First-principles data

With r²SCAN, we obtain for tetragonal Pb2CSi (P-4m2, no. 115) a calculated density of 7.804 g cm⁻³, a mean nearest-neighbour distance of 2.451 Å, an a-axis lattice constant of 4.067 Å, a c-axis length of 5.847 Å and an average distance between Pb and its 4 nearest neighbours of 2.510 Å. Calculations on hexagonal Ta2VN3 (P-6, no. 174) with PBEsol yield a calculated density of 12.02 g cm⁻³, a mean nearest-neighbour distance of 2.042 Å, an a-axis lattice constant of 5.075 Å, a c-axis length of 2.817 Å and an average distance between V and its 6 nearest neighbours of 2.074 Å. Calculations on tetragonal RhPt (P4/nmm, no. 129) ((2,2) superlattice) with PBE yield a calculated density of 16.69 g cm⁻³, a mean nearest-neighbour distance of 2.708 Å, an a-axis lattice constant of 2.750 Å, a c-axis length of 7.846 Å, an average distance between Pt and its 12 nearest neighbours of 2.789 Å and an average distance between Rh and its 12 nearest neighbours of 2.728 Å. Calculations on tetragonal MgSc2O4 (I4/mmm, no. 139) with r²SCAN yield a calculated density of 3.919 g cm⁻³, a mean nearest-neighbour distance of 1.890 Å, an a-axis lattice constant of 3.727 Å, a c-axis length of 10.87 Å and an average distance between Sc and its 9 nearest neighbours of 2.467 Å. With PBE, we obtain for rhombohedral BaSrCa2N2Cl2 (R3m, no. 160) ((2,2) superlattice) a calculated density of 3.755 g cm⁻³, a mean nearest-neighbour distance of 2.664 Å, an a-axis lattice constant of 3.822 Å, a c-axis length of 84.72 Å, an average distance between Sr and its 3 nearest neighbours of 2.580 Å and an average distance between Ba and its 3 nearest neighbours of 2.683 Å. With r2SCAN+D3(BJ), we obtain for trigonal Sb2TaNbC4 (P3m1, no. 156) ((2,2) superlattice) a calculated density of 6.387 g cm⁻³, a mean nearest-neighbour distance of 2.097 Å, an a-axis lattice constant of 3.379 Å, a c-axis length of 29.73 Å, an average distance between Nb and its 4 nearest neighbours of 2.047 Å and an average distance between Ta and its 4 nearest neighbours of 2.048 Å. Calculations on MnAs (P63/mmc) with PBEsol yield a calculated density of 7.283 g cm⁻³, a mean nearest-neighbour distance of 2.459 Å, an a-axis lattice constant of 3.575 Å, a c-axis length of 5.351 Å and an average distance between As and its 6 nearest neighbours of 2.459 Å. Measurements on it find a density of 6.2 g/cm³ (hexagonal, X-ray diffraction) and a = 3.724, c = 5.706 Å (α, NiAs type). With PBE, we obtain for tetragonal Sn4TeSSe2 (P4/mmm, no. 123) ((1,1) superlattice) (remark: doubtful: differences from other cells or methods may come from unequal k-meshes, smearings or other settings) a calculated density of 5.824 g cm⁻³, a mean nearest-neighbour distance of 2.964 Å, an a-axis lattice constant of 4.308 Å, an average distance between S and its 6 nearest neighbours of 2.987 Å and an average distance between Te and its 6 nearest neighbours of 3.103 Å. Calculations on rhombohedral ZnAlPS (R3m, no. 160) with PBEsol yield a calculated density of 3.253 g cm⁻³, a mean nearest-neighbour distance of 2.315 Å, an a-axis lattice constant of 3.834 Å, a c-axis length of 18.69 Å and an average distance between Al and its 4 nearest neighbours of 2.332 Å. Calculations on orthorhombic MnCrNi2As2 (Pmm2, no. 25) ((1,1) superlattice) with PBEsol yield a calculated density of 8.140 g cm⁻³, a mean nearest-neighbour distance of 2.343 Å, an a-axis lattice constant of 3.545 Å, a b lattice parameter of 3.566 Å, a c-axis length of 6.038 Å and an average distance between Mn and its 9 nearest neighbours of 2.484 Å. Calculations on tetragonal Fe2Ni2Co (P4/m, no. 83) ((1,1) superlattice) with PBEsol yield a calculated density of 8.943 g cm⁻³, a mean nearest-neighbour distance of 2.455 Å, an a-axis lattice constant of 5.537 Å, a c-axis length of 3.488 Å, an average distance between Fe and its 8 nearest neighbours of 2.468 Å and an average distance between Ni and its 8 nearest neighbours of 2.458 Å. With r²SCAN, we obtain for rhombohedral TaMoW6 (R-3m, no. 166) ((2,2) superlattice) a calculated density of 17.80 g cm⁻³, a mean nearest-neighbour distance of 2.740 Å, an a-axis lattice constant of 9.000 Å, a c-axis length of 11.01 Å, an average distance between Ta and its 8 nearest neighbours of 2.770 Å and an average distance between Mo and its 8 nearest neighbours of 2.740 Å. With r²SCAN, we obtain for cubic Mo6AlIr (Pm-3, no. 200) ((1,1) superlattice) a calculated density of 10.79 g cm⁻³, a mean nearest-neighbour distance of 2.534 Å, an a-axis lattice constant of 4.964 Å, an average distance between Ir and its 12 nearest neighbours of 2.781 Å and an average distance between Al and its 12 nearest neighbours of 2.769 Å. Calculations on cubic Au (gold) (Fm-3m, no. 225) with PBE yield a calculated density of 18.22 g cm⁻³, a mean nearest-neighbour distance of 2.939 Å, an a-axis lattice constant of 4.157 Å and an average distance between Au and its 12 nearest neighbours of 2.939 Å. As measured, it has a density of 19.3 g/cm³ (fc cubic, 293 K) and a = 4.078 Å (fcc, 298 K). With r²SCAN, we obtain for monoclinic KTlPb2I6 (C2/m, no. 12) ((2,2) superlattice) a calculated density of 5.534 g cm⁻³, a mean nearest-neighbour distance of 3.288 Å, an a-axis lattice constant of 15.32 Å, a b lattice parameter of 4.669 Å, a c-axis length of 23.82 Å and a conventional unit cell angle β of 90.09 °. With PBEsol, we obtain for orthorhombic Fe2CoNiB4 (Pmc21, no. 26) ((2,2) superlattice) a calculated density of 7.363 g cm⁻³, a mean nearest-neighbour distance of 1.955 Å, an a-axis lattice constant of 3.006 Å, a b lattice parameter of 5.654 Å, a c-axis length of 7.235 Å and an average distance between Co and its 7 nearest neighbours of 2.087 Å. Calculations on monoclinic Sn2Ge2TeSSe2 (Pm, no. 6) ((1,1) superlattice) with rev-vdW-DF2 yield a calculated density of 5.616 g cm⁻³, a mean nearest-neighbour distance of 2.667 Å, an a-axis lattice constant of 4.459 Å, a b lattice parameter of 4.069 Å, a c-axis length of 11.41 Å and a conventional unit cell angle β of 90.15 °. Calculations on Heusler Co2FeGe (Fm-3m, no. 225) with PBE yield a calculated density of 8.674 g cm⁻³, a mean nearest-neighbour distance of 2.483 Å, an a-axis lattice constant of 5.735 Å and an average distance between Ge and its 8 nearest neighbours of 2.483 Å. When Co2FeGe (Fm-3m) is measured, a = 5.738 Å (Heusler). Calculations on trigonal NiPd (P-3m1, no. 164) ((2,2) superlattice) with PBE yield a calculated density of 10.24 g cm⁻³, a mean nearest-neighbour distance of 2.535 Å, an a-axis lattice constant of 2.693 Å, a c-axis length of 8.522 Å, an average distance between Ni and its 12 nearest neighbours of 2.614 Å and an average distance between Pd and its 12 nearest neighbours of 2.719 Å. With r²SCAN, we obtain for trigonal ZnPbHg2S2Te2 (P3m1, no. 156) ((1,1) superlattice) a calculated density of 6.714 g cm⁻³, a mean nearest-neighbour distance of 2.640 Å, an a-axis lattice constant of 4.296 Å, a c-axis length of 15.37 Å, a mean shortest distance from Zn to any other atom of 2.382 Å and a mean shortest distance from Pb to any other atom of 3.037 Å. Calculations on trigonal Ru4CuNi (P-3m1, no. 164) ((2,2) superlattice) with PBEsol yield a calculated density of 11.40 g cm⁻³, a mean nearest-neighbour distance of 2.591 Å, an a-axis lattice constant of 2.642 Å, a c-axis length of 25.38 Å, an average distance between Ni and its 12 nearest neighbours of 2.618 Å and an average distance between Cu and its 12 nearest neighbours of 2.646 Å. Calculations on orthorhombic TiAlW4 (Cmmm, no. 65) ((1,1) superlattice) with PBEsol yield a calculated density of 14.46 g cm⁻³, a mean nearest-neighbour distance of 2.690 Å, an a-axis lattice constant of 3.153 Å, a b lattice parameter of 4.487 Å, a c-axis length of 13.15 Å and an average distance between Ti and its 8 nearest neighbours of 2.737 Å. With PBEsol, we obtain for rhombohedral ScYInGaN4 (R-3m, no. 166) ((2,2) superlattice) a calculated density of 6.563 g cm⁻³, a mean nearest-neighbour distance of 2.251 Å, an a-axis lattice constant of 3.243 Å, a c-axis length of 62.41 Å, an average distance between In and its 6 nearest neighbours of 2.322 Å and an average distance between Y and its 6 nearest neighbours of 2.350 Å. With r²SCAN, we obtain for monoclinic YScAlInN4 (Pm, no. 6) ((2,2) superlattice) a calculated density of 5.590 g cm⁻³, a mean nearest-neighbour distance of 2.097 Å, an a-axis lattice constant of 5.647 Å, a b lattice parameter of 3.231 Å, a c-axis length of 10.99 Å and a conventional unit cell angle β of 100.8 °.